Computed values

| crystal | symmetry | method | magnetic moment [Bohr magnetons per atom] |
|---|---|---|---|
| CaBi6Zr6F44 | F-43m | PBE0 | 0.0 |